## fergusonite LaNbO$_4$, evaluated at temperature T = 600 K
r²SCAN results
median phonon MFP for thermal transport: 1.8 nm
κ-weighted median phonon speed: 2.8 km/s
thermal-conductivity-weighted median phonon lifetime: 0.86 ps

## SrInAlS$_4$ (space group Cmcm)
r²SCAN and r²SCAN+rVV10 results
static dielectric constant: 9.3

## orthoenstatite-type MgGeO$_3$
r²SCAN results
mass-specific isochoric heat capacity at 298 K: 0.613 J/g·K

## PdAu2Zn2 (space group R-3m)
PBEsol + SOC results
maximum phonon energy: 26 meV

## BiFeTaO$_6$ (space group P4$_2$nm)
r²SCAN+U results
remark: has imaginary modes
minimum phonon frequency (negative if imaginary): -362 1/cm

## Zr$_2$O(AsO$_4$)$_2$ (space group Cmce), evaluated at temperature T = 300 K
r²SCAN results
phonon frequency below which 50% of the heat is carried for a grain size of 100 nm: 85 1/cm
phonon frequency below which 90% of the heat is carried for a grain size of 100 nm: 285 1/cm

## B1 PbTe, evaluated at temperature T = 300 K
r²SCAN+rVV10 results
phonon frequency below which 50% of the heat is carried: 41 1/cm
phonon frequency below which 90% of the heat is carried: 86 1/cm

## AgBiIn4S8 (space group R3m)
r²SCAN results
remark: signs depend on the cell's orientation
piezoelectric tensor component e$_{15}$: -0.11 C m⁻²
piezoelectric tensor component e$_{22}$: 0.11 C m⁻²
piezoelectric tensor component e$_{31}$: -0.08 C m⁻²
piezoelectric tensor component e$_{33}$: 0.03 C m⁻²